DFT results

When substitutional silver on the magnesium site in Ba-Ca-Mg-Sn compound BaCa2Mg2Sn2 (R-3m) (sublattice concentration 1/8) is calculated with DFT (PBEsol), the substitution energy E_sub is -0.28 eV.

When a (1 0 1)-oriented surface of Ca-La-Y compound CaLa4Y (P4/mmm) (d_slab = 10.7 Å) is calculated with DFT (PBEsol), the surface energy σ is 0.88 J/m².

When BaSc2As2 (barium scandium arsenide) (I4/mmm) is calculated with r2SCAN meta-GGA, the volume per atom is 27.1 A^3/atom.

We ran r²SCAN+SOC on a (0 1 0)-oriented surface of Ca-Pd-Au compound Ca2PdAu (P2_1/m) (d_slab = 8.9 Å) and found that its E_vac − EF is 3.01 eV.

We ran optB86b-vdW on substitutional bromine on the selenium site in RbNa2TaSe4 (rubidium sodium tantalum selenide) (I-42m) (sublattice concentration 1/16) (remark: doubtful: the moment doesn't fit the electron count, so bands are partly filled on this k-mesh) and found that its net magnetic moment of the simulation cell (spin only) is 0.749 Bohr magnetons and its maximum site-projected spin moment is 0.418 Bohr magnetons.

We ran r2SCAN meta-GGA on RbK2Cl3 (Immm) and found that its lattice parameter along the a axis is 4.517 Å, its unit-cell edge length b is 6.417 Å and its lattice parameter c is 13.59 Å.

We ran rev-vdW-DF2 on ordered MgGe0.5Si0.5N2(1 1 0) surface (Pmn2_1) (d_slab = 8.4 Å) and found that its electron affinity is 2.97 eV.

When the (001) surface of YRu4P2 (P42/mnm) (5.6 Å film) is calculated with r2SCAN meta-GGA, the mean nearest-neighbour (NN) spacing is 2.397 Å, the vertical distance between the film's topmost and bottommost nuclei is 3.736 Å and the minimum distance between any two atoms is 2.300 Å.

We ran r²SCAN+D3(BJ) on ordered Si0.25Ge0.75S2 (P1) and found that its volume per atom is 23.9 A^3/atom.

We ran HSE06 hybrid DFT on the Pd-Ni compound Pd3Ni2 (C2/c) (remark: doubtful: it includes the strain energy of another functional's geometry) and found that its heat of formation is -0.22 eV per atom.

When neutral niobium on the tantalum site (site 1 of 3) in Ta-Nb compound Ta6Nb5 (C2/m) (33-atom simulation cell, Ta-rich chemical potentials) is calculated with PET-OMAD-S (machine-learned potential), the formation energy E_f is -0.01 eV.

When a neutral vacant silver site (site 2 of 6) in Ag11CuSn3Sb (silver copper tin antimonide) (Pmm2) (simulation box of 32 atoms) is calculated with HSE06 hybrid DFT, the density of states N(E) averaged over approximately EF ± 0.4 eV is 0.237 states/eV per atom.

When WPt3 (Pmmn) is calculated with HSE06 hybrid DFT, the calculated band gap is 0.00 eV.

We ran r²SCAN+SOC on a (1 0 0)-oriented surface of Sr-Ca-Zn compound Sr2CaZn9 (C2/m) (d_slab = 4.5 Å) (remark: doubtful) and found that its density of states N(E) averaged over approximately EF ± 0.2 eV is 0.697 states/eV per atom.

We ran HSEsol on La5SnGe2 (Fmmm) and found that its density of states N(E) averaged over approximately EF ± 0.4 eV is 0.932 states/eV per atom.

We ran MVS on B2 zirconium cobalt(1 1 0) surface (d_slab = 13.3 Å) (remark: not the ground state) and found that its density of states N(E) averaged over approximately EF ± 0.2 eV is 0.639 states/eV per atom, its electron spin polarization in an energy window around EF is 34.16 % and its maximum site-projected spin moment is 1.469 Bohr magnetons.

When Ca3MoO6 (calcium molybdenum oxide) (R-3) is calculated with PET-MAD-S 1.6 (machine-learned potential), the bulk elastic modulus is 114 GPa.

We ran r²SCAN+D3(BJ) on a sheet of TaMo3S4Se4 (Pm) (2 layers) and found that its calculated band gap is 0.00 eV.

We ran HSE06 hybrid DFT on substitutional mercury on the gold site in Au-Cu compound Au2Cu13 (P-1) (sublattice concentration 1/4) and found that its density of states N(E) averaged over approximately EF ± 0.4 eV is 0.234 states/eV per atom.

We ran vdW-DF-C09 on In substituting for Sr (site 2 of 2) in α-SrSiO3 (C2/c) (1 in 6) (remark: doubtful: it includes the strain energy of another functional's geometry) and found that its substitution energy E_sub is 6.19 eV.

When SrRhAs (strontium rhodium arsenide) (P2_13) is calculated with MACE-MPA-0 (machine-learned potential), the volume per atom is 23.6 A^3/atom.

When substitutional gold on the rhodium site (site 1 of 3) in Y2Rh4AlGe3 (yttrium rhodium aluminum germanide) (P-4m2) (12.5% Au-doped) is calculated with HSE06 hybrid DFT, the density of states N(E) averaged over approximately EF ± 0.4 eV is 0.474 states/eV per atom.

When the Co-Sn compound CoSn4 (I4_1/acd) is calculated with MACE-MPA-0 (machine-learned potential), the heat of formation is -0.05 eV per atom.

We ran DFT (PBEsol) on ordered Cd0.2Hg0.8S0.4Se0.6(1 0 0) surface (I-4m2) (d_slab = 8.5 Å) and found that its valence band maximum below the vacuum level is 5.38 eV.

When a (0 1 0)-oriented surface of LaLu2AlO6 (lanthanum lutetium aluminum oxide) (Pmn2_1) (d_slab = 11.1 Å) is calculated with HSE06 hybrid DFT, the mean nearest-neighbour (NN) spacing is 1.984 Å, the vertical distance between the film's topmost and bottommost nuclei is 9.397 Å and the minimum distance between any two atoms is 1.792 Å.

We ran DFT (PBEsol) on the Rh-Pd-Ni-Al compound RhPdNiAl (F-43m) (remark: without LO-TO splitting) and found that its highest-frequency Γ mode without LO–TO splitting is 292 1/cm.

When Sb substituting for Si in Cu2ZnSiSe4 (Pmn21) (1 in 4) is calculated with r2SCAN meta-GGA, the net magnetic moment of the simulation cell (spin only) is 0.989 Bohr magnetons and the maximum site-projected spin moment is 0.126 Bohr magnetons.

When neutral tin on the germanium site (site 1 of 5) in ordered Sn0.3125Ge0.3125Si0.375 (P1) (32-atom cell, chemical potentials of the pure elements) is calculated with PBEsol+D3(BJ) (remark: doubtful: it includes the strain energy of another functional's geometry), the formation energy E_f is -0.07 eV.

When the (11-20) surface of SrAu6Ge (R-3m) (10.3 Å film) is calculated with MS1, the calculated band gap is 0.00 eV.

When neutral copper at an interstitial site in VKS2O8 (C2/m) (36-atom cell, chemical potentials of the pure elements) is calculated with SOGGA (remark: doubtful: it includes the strain energy of another functional's geometry), the formation energy E_f is 2.37 eV.

When a (10-10)-oriented surface of SrAgCu2Sb2 (strontium silver copper antimonide) (P-3m1) (d_slab = 11.4 Å) is calculated with HSE06 hybrid DFT, the E_vac − EF is 4.61 eV.

When a (0 1 0)-oriented surface of Pd-Sn compound Pd2Sn (Pnma) (d_slab = 4.3 Å) is calculated with BLYP, the E_vac − EF is 4.23 eV.